[rev-vdW-DF2] the reaction cyclo[CH2CH2CH2CHCH2CH2CHCH]* → cod* + H* on Ru(0001), cod: 1,5-cyclooctadiene (remark: this method missed its lab check): activation energy from the adsorbed reactant = 0.50 eV
[RPBE//rev-vdW-DF2] MoH(CO)(a) → Mo(CO)(a) + H(a) on the Mo(110) facet: activation energy from the adsorbed reactant = 0.43 eV
[rev-vdW-DF2] elementary step CHNH* → CH* + NH* on the Ru/Si-terminated (110) surface of RuSi in the CsCl structure type (remark: this method missed its lab check): activation energy from the adsorbed reactant = 1.21 eV
[rev-vdW-DF2] C–N bond scission in CN* to give C* + N* on Rh(111) at a precoverage of 6.0 N nm⁻², 1.01 nm² cell (remark: this method missed its lab check on clean surfaces' barriers; the layer has a lower arrangement that the search missed): activation energy from the adsorbed reactant = 2.26 eV, ΔΔE_TS (covered − clean, each vs. gas phase) = 1.36 eV